Computed values

[r²SCAN] Cu2InO4 [No. 88]: rigidity modulus = 69 GPa, Young's modulus = 183 GPa
[r²SCAN+rVV10] Tl2Pb2Te3 [No. 15], (001)-oriented surface (remark: perhaps lowered by a distortion): surface energy = 0.3 J/m^2
[r²SCAN+rVV10] Sr2Rh2Ga [No. 15], (110)-oriented surface: E_vac − E_F = 2.5 eV
[r²SCAN+U+rVV10] MnGeBr4 [No. 12]: rigidity modulus = 11 GPa, Young's modulus = 28 GPa
[a hydrogen-like model (on r²SCAN+rVV10's band mass)] Hg3ZnS4 [P-43m], interstitial H (remark: a hydrogen-like estimate): deepest defect level measured from the nearest band edge = 0.00 eV, E_C − E_D = 0.00 eV
[r²SCAN] Ni5Pt7 [No. 12]: theoretical density = 16.85 g/cm³, energy above the lowest-energy combination of other phases = 45 meV/atom, crystal binding energy relative to isolated atoms = 5.34 eV per atom, DOS at E_F = 0.92 per eV per atom
[r²SCAN] Li8Hg [No. 139]: average volume per atom = 19 Å^3/atom
[r²SCAN] SrPt2InGe [No. 129], (201)-oriented surface: E_vac − E_F = 3.5 eV
[r²SCAN] ThTa2O7 [No. 12]: theoretical density = 9.37 g/cm³, energy above the lowest-energy combination of other phases = -18 meV/atom, crystal binding energy relative to isolated atoms = 7.61 eV per atom
[r²SCAN] TaWN2 [No. 187]: elongation of the equilibrium crystal shape = 1.04, flatness of the Wulff construction = 1, largest {hkl} Wulff area fraction = 40 %, weighted surface energy of the Wulff shape = 1.981 J/m^2, energy of formation for a particle 5 nanometres in size = -0.556 eV per atom, sphericity of the equilibrium crystal shape = 0.94
[r²SCAN] Ti8Mo2Ir [C2/m]: bulk elastic modulus = 152 GPa
[r²SCAN] MnGa4 [No. 229], (110)-oriented surface (remark: on (110), O next to Ga, H to Mn): r2SCAN energy of H2O fragments coadsorbed on neighboring sites = -0.87 eV
[r²SCAN] Cu2MgGeTe4 [No. 121]: average volume per atom = 28 Å^3/atom
[OFR2] Zr4N5 [No. 12]: theoretical band-gap energy = 0.0 eV
[r²SCAN+rVV10] InSn3Bi [No. 11]: theoretical density = 7.84 g/cm³, energy above the lowest-energy combination of other phases = 130 meV/atom, crystal binding energy relative to isolated atoms = 3.00 eV per atom, DOS at E_F = 0.46 per eV per atom
[r²SCAN] SrAlSi5O2N7 [No. 1]: bulk elastic modulus = 152 GPa